r²SCAN+rVV10 predicts that Ba3Al2P4 [C2/c] has a cell volume per atom of 27.6 Å³ per atom.
r²SCAN+rVV10 gives monoclinic ThCu2Ba2Te5 [C2/m] a D_calc of 6.66 g/cc, an E_hull (compound itself excluded from the hull) of -9 meV atom⁻¹ and a crystal binding energy relative to isolated atoms of 4.46 eV atom⁻¹.
r²SCAN predicts that rhombohedral RbPO2NH [R-3] has a D_calc of 3.16 g/cc, an E_hull (compound itself excluded from the hull) of -39 meV atom⁻¹ and a crystal binding energy relative to isolated atoms of 4.50 eV atom⁻¹.
r²SCAN+U predicts that orthorhombic V2HfO6 [Pbcn] has a shear modulus of 94 GPa and a modulus of elasticity of 241 GPa.
r²SCAN gives the (010) surface of Sc3Se2S [Immm] a surface energy of 0.50 J/m2.
r²SCAN predicts that a L11 PtPd(02-21) slab has a surface energy of 1.81 J/m2.
r²SCAN predicts that orthorhombic Sn2MgO3 [Pnma] has an ε_∞ (r2SCAN) of 6.43.
r²SCAN+rVV10 predicts that orthorhombic Sn4RhSr [Cmcm] has a D_calc of 7.46 g/cc, an E_hull (compound itself excluded from the hull) of 26 meV atom⁻¹, a crystal binding energy relative to isolated atoms of 4.07 eV atom⁻¹ and a DOS at the Fermi level of 0.40 per eV per atom.